| compound | case | method | remark | result |
|---|---|---|---|---|
| the 180° domain wall on (31-40) in wurtzite BeO | an IDB* with a kink every 3½ cells, whose step moves those kinks | r2SCAN+rVV10 | not checked against measurements; small changes of the gap are unreliable | theoretical energy band gap (of a single domain, on the supercell's k-mesh) 8.54 eV; theoretical energy band gap (with the walls, on the supercell's k-mesh) 8.45 eV; E_VBM − E_VBM(single domain) 0.08 eV; CBM relative to the single-domain CBM -0.02 eV |
| clean GaN(000-1)-2×2 with Ga adatoms | reaction GaCl3(g) → GaCl2* + Cl* (dissociative adsorption; GaCl2 goes to the N rest atom and Cl to the Ga adatom) at an adatom and the nearest rest atom (bare Ga and bare N), 1.05 nm² cell | rev-vdW-DF2//r2SCAN+rVV10 | not checked against measurements | binding energy before reaction (negative if bound) -3.91 eV; reaction energy from separated reactants to product -3.95 eV |